Calculated properties

Si3GeC6 (space group Cm, No. 8), +2.4% [100] uniaxial strain, lateral dimensions fixed by DFT-PBEsol → median energy of the optical transitions 6.579 eV, energy relative to the unstrained cell 9.564 meV/atom, uniaxial stress, positive in tension 12.78 GPa
Sc2IrCo (space group P4/mmm, No. 123) by DFT-PBEsol (remark: without LO-TO splitting) → highest zone-center phonon 292 cm⁻¹
BaScRhO6 (space group P-31c, No. 163), -2% isotropic strain within the (0001) plane by DFT-HSE06 → largest spin moment on one atom 1.176 μB
TiTaNiSi5 (space group P4/mmm, No. 123) by TM → density of states within about 0.2 eV of the Fermi level 0.611 states/eV per atom
InScB2N4 (space group I-42m) by DFT-HSE06 → bulk modulus 226 GPa
Np2Te5 (space group P42/nmc, No. 137), +0.5% [110] uniaxial strain by DFT-PBEsol → mean transverse strain -0.184 %
ScAgTeSe (space group P2/m, No. 10) by DFT-r2SCAN → hole mass (harmonic mean over directions) 0.201 m_e
NaUS4 (space group R-3m, No. 166) by DFT-PBEsol → lowest optical phonon at the zone centre (negative if imaginary) 74.53 cm⁻¹
NaYO2 (space group R-3m) by evGW@r2SCAN → calculated band gap 7.3 eV
MnCo2Ni9 (space group P4/mmm), at 4 GPa by LDA+SOC → largest spin moment on one atom 3.051 μB, largest orbital moment on one atom, in size 0.096 μB
CoCuAl (space group I4mm, No. 107) by DFT-HSE06 (remark: doubtful: it includes the strain energy of another functional's geometry) → formation energy 0.0 eV per atom
AgAlSe2 (space group P3m1) by DFT-PBEsol → formation energy -0.5 eV per atom
Mn2Ga2Si (space group P-3m1), -3% biaxial strain in the (0001) plane by MGGAC → density of states within about 0.2 eV of the Fermi level 0.408 states/eV per atom, spin polarisation near the Fermi level -24.21 %, largest spin moment on one atom 2.407 μB
tetragonal InTe, +2.4% [001] uniaxial strain by PET-OMat-S (machine-learned potential) → energy relative to the unstrained cell 2.279 meV/atom, uniaxial stress, positive in tension 0.892 GPa
Pb3SnS4 (space group Cmmm, No. 65), in the unit cell of Pb3SnSe4 by DFT-r2SCAN → shear modulus (Hill average) 26.32 GPa, Young's modulus (Hill average) 63.68 GPa, Poisson's ratio (Hill average) 0.209, longitudinal speed of sound in a polycrystal 3.393 km/s, transverse speed of sound in a polycrystal 2.057 km/s
Fe3Al2Sn (space group P-3m1, No. 164) by HSE12s → calculated band gap 0.0 eV
Ti5Nb (space group Amm2, No. 38) by DFT-PBEsol → volume 17 Å³ per atom
H6SeSBr2 (space group R3m), +1% biaxial strain in the (0001) plane by rev-vdW-DF2 → energy relative to the unstrained cell 0.278 meV/atom, mean in-plane stress, positive in tension 0.308 GPa
CaSiSe3 (space group Pm-3m, No. 221) by GAM → volume 24 Å³ per atom
BaAg2ZnSi (space group Imm2, No. 44) by rev-vdW-DF2 → density of states within about 0.2 eV of the Fermi level 0.336 states/eV per atom
Hf2Zr2NbS10 (space group P3m1, No. 156), under 1 GPa pressure by r2SCAN+D3(BJ) → volume 21 Å³ per atom
InGaSSe, ultrathin sheet, in-plane εxx = εyy = +0.75% by DFT-r2SCAN (remark: doubtful) → electron affinity 3.6 eV
Pd2C (space group I4/mcm, No. 140) by mBEEF (remark: doubtful) → density of states within about 0.2 eV of the Fermi level 0.461 states/eV per atom
Mg3Pd4Ga2 (space group P-3m1, No. 164) by vdW-DF-cx (remark: doubtful: it includes the strain energy of another functional's geometry) → formation energy -0.6 eV per atom
γ-ZrH, +0.8% isotropic strain within the (001) plane by DFT (LDA) → lowest optical phonon at the zone centre (negative if imaginary) 143.6 cm⁻¹
MnFe2 (space group Cmcm, No. 63) by DFT-PBEsol → volume 10 Å³ per atom
CaMgFeGa2 (space group P4/mmm, No. 123) by PET-OMat-S (machine-learned potential) (remark: not the ground state) → bulk modulus 61 GPa
UPO (space group P4/nmm, No. 129) by DFT-HSE06 → largest spin moment on one atom 2.133 μB
Co3Al2Se6 (space group R3, No. 146) by DFT-HSE06 → largest spin moment on one atom 2.605 μB
Sc2Si4O11 (space group P-1, No. 2) by DFT (LDA) (remark: doubtful: it includes the strain energy of another functional's geometry) → formation energy -3.3 eV per atom
Ta2TiGe3C6 (space group P3m1, No. 156), in the unit cell of Ta2TiSi3C6 by DFT-r2SCAN → mean distance to the nearest neighbour 1.965 Å, mean distance from the Ge site to its 4 nearest neighbours 1.954 Å
TaW3S7Se (space group P3m1) by DFT-r2SCAN (remark: doubtful: it includes the strain energy of another functional's geometry) → formation energy -1.0 eV per atom